Compound	Symmetry	Method	Result
Ba2PuRuO6	Fm-3m	r²SCAN	saturation magnetisation μ_0M_s 0.16 T; spin polarisation at the Fermi level 100 %
C₁₂H₁₂FeO₆	P2₁/c	r²SCAN+rVV10	saturation magnetisation μ_0M_s 0.16 T
Fe₅Ni₆Zn	Immm	r²SCAN	saturation magnetisation μ_0M_s 1.58 T; spin polarisation at the Fermi level -55 %
VCo10B3	Fm-3m	r²SCAN	saturation magnetisation μ_0M_s 0.91 T; spin polarisation at the Fermi level -29 %
CeCu₆O₈Cl	Fm-3m	r²SCAN	saturation magnetisation μ_0M_s 0.059 T; spin polarisation at the Fermi level 97 %
CeMgSn	Pnma	r²SCAN	saturation magnetisation μ_0M_s 0.27 T; spin polarisation at the Fermi level 6 %
V₄Fe₄Ir₅	I4/m	r²SCAN	saturation magnetisation μ_0M_s 0.55 T; spin polarisation at the Fermi level -22 %
Mn₄Co₃Ru	Pmmm	r²SCAN	saturation magnetisation μ_0M_s 1.86 T; spin polarisation at the Fermi level 79 %
MnPd₅In₄	P4/mmm	r²SCAN	saturation magnetisation μ_0M_s 0.31 T; spin polarisation at the Fermi level -8 %
Zr₉Re₄P	P6₃/mmc	r²SCAN	saturation magnetisation μ_0M_s 0.029 T; spin polarisation at the Fermi level 3 %
Sr₃VBr₈	C222	r²SCAN+U+rVV10	saturation magnetisation μ_0M_s 0.080 T
AmSi₂O₂N₂	P1	r²SCAN	saturation magnetisation μ_0M_s 0.90 T
Cs₂EuP₄O₁₂	I-4	r²SCAN	saturation magnetisation μ_0M_s 0.25 T
Nb2Co4P3	P-62m	r²SCAN	saturation magnetisation μ_0M_s 0.27 T; spin polarisation at the Fermi level 96 %
Y2Ru3Al	R-3m	r²SCAN	saturation magnetisation μ_0M_s 0.22 T; spin polarisation at the Fermi level 16 %
SrFeF₆	R-3m	r²SCAN+U	saturation magnetisation μ_0M_s 0.46 T; spin polarisation at the Fermi level 100 %
Ba₂ZnGeN	P2₁/m	r²SCAN+rVV10	saturation magnetisation μ_0M_s 0.034 T; spin polarisation at the Fermi level -51 %
Ba₂AuN₂	C2/c	r²SCAN	saturation magnetisation μ_0M_s 0.030 T; spin polarisation at the Fermi level -30 %
Li2PbNpCl8	P-1	r²SCAN+U	saturation magnetisation μ_0M_s 0.10 T
Fe6Ge2N	P4/mmm	r²SCAN	saturation magnetisation μ_0M_s 0.69 T; spin polarisation at the Fermi level 6 %
EuTiV₂O₈	C2	r²SCAN	saturation magnetisation μ_0M_s 0.48 T; spin polarisation at the Fermi level 87 %
ZnMn₃O₇	R-3	r²SCAN+U+rVV10	saturation magnetisation μ_0M_s 0.91 T
AgAm₅S₈	I-4	r²SCAN	saturation magnetisation μ_0M_s 1.16 T; spin polarisation at the Fermi level 100 %
CsYCrCl₆	C2	r²SCAN+U+rVV10	saturation magnetisation μ_0M_s 0.16 T